First-principles data

BEEF-vdW gives neutral hydrogen in an interstitial position (H_{i}) in Ag2CuSnTe4 (I-42m, no. 121) (pure-element reservoirs, 32-atom supercell) (remark: doubtful: it includes the strain energy of another functional's geometry) a formation energy of 0.77 eV.

HSE06 predicts that Li2CdCoN2 (Cm, no. 8) (remark: doubtful: a missing or small moment may come from starting with too little spin, or none) has a calculated band gap of 0.00 eV.

TASK gives neutral carbon in an interstitial position (C_{i}) in Ca6Ag16N (Im-3m, no. 229) (supercell size: 46 atoms) a density of states within about 0.4 eV of the Fermi level of 0.332 states/eV per atom.

r2SCAN gives Cs2AgPbBr3Cl3 (Fmm2, no. 42) a formation energy of -1.48 eV per atom.

GW (G0W0 from r2SCAN) predicts that a barium-for-calcium substitution (Ba_{Ca}) in CaV2O5 (P21/m, no. 11) (1/4 substitution) (remark: doubtful) has a calculated widest gap near the Fermi level of 2.545 eV.

MACE-MPA-0 (machine-learned potential) predicts that Mn2Fe3Al3 (Immm) has a volume of 11.7 Å³ per atom.

vdW-DF3-opt1 gives a neutral palladium monovacancy (VPd) in RhPd2Cu5 (I4/mmm, no. 139) (pure-element reservoirs, 32-atom supercell) (remark: doubtful: it includes the strain energy of another functional's geometry) a formation energy of 1.49 eV.

PBEsol predicts that a neutral yttrium monovacancy (VY) (next to 6 Se) in ordered YTlS0.5Se1.5 (P3m1, no. 156) (pure-element reservoirs, 32-atom supercell) has a formation energy of 6.98 eV.